Computed values

Mn2FeSi (space group Pmmm) | RPA@PBEsol (remark: doubtful: it includes the strain energy of another functional's geometry) | energy of formation -0.20 eV per atom